Computed values

Formula  Case  Method  Remark  Smallest Rh-O interatomic spacing involving the antisite atom [angstrom]  Nearest-neighbour Rh-Rh distance of the antisite atom [angstrom]  Smallest Rh-Al interatomic spacing involving the antisite atom [angstrom]  Rh antisite Bader charge [e]  Rh antisite Hirshfeld magnetic moment [μ_B]  Voronoi atomic volume of the antisite Rh atom [Å3]
RhAl(110)/O-terminated α-quartz SiO$_{2}$(0001) coincidence interface with Rh substituted on Al sites  most stable site, one antisite atom per 1.25 nm², matched at 10:6 surface cells, rotated by 0°, SiO2 strained by 0.9% and -1.1%  r²SCAN  an idealized interface, with no sites tried inside the SiO2; the partner has distorted  2.04  2.60  2.79  0.06  0.00  13.5